Simulation summary

| Formula | System | Method | Remark | new chlorine–zinc bond length in the product [Å] |
|---|---|---|---|---|
| fluorinated w-ZnO(10$\bar{1}$0) (11.9 F/nm²) | ligand transfer F* + BFCl2 → Cl* + BF2Cl, which hands Cl to a top Zn atom (originally bonded to 4 F and 1 O), 1.34 nm² slab cell | r2SCAN+rVV10 | the surface is metastable, as it has a lower form | 2.29 |
| ZnF$_{2}$(110) facet | ligand transfer F* + AlCl2(CH3) → Cl* + AlFCl(CH3), which hands Cl to a top Zn atom (originally bonded to 5 F), 1.65 nm² slab cell | r2SCAN+rVV10 | - | 2.53 |